DFT results

G0W0 from r2SCAN predicts that AgTe$_3$ (Im$\bar{3}$m, No. 229) has a single-shot GW inelastic MFP of excited electrons at 5 eV of 3.9 nm, a quasihole lifetime at 2 eV from one-shot GW of 4.1 fs and an inelastic mean free path (IMFP) of 2 eV holes from G₀W₀ of 4.0 nm.

G0W0 from r2SCAN predicts that Cu$_3$Sn (Cmcm, No. 63) has a single-shot GW inelastic MFP of excited electrons at 5 eV of 3.32 nm.

G0W0 from r2SCAN predicts that Pd3Se4 (Fd-3m) has a single-shot GW inelastic MFP of excited electrons at 5 eV of 2.3 nm, a quasihole lifetime at 2 eV from one-shot GW of 5.0 fs and an inelastic mean free path (IMFP) of 2 eV holes from G₀W₀ of 1.16 nm.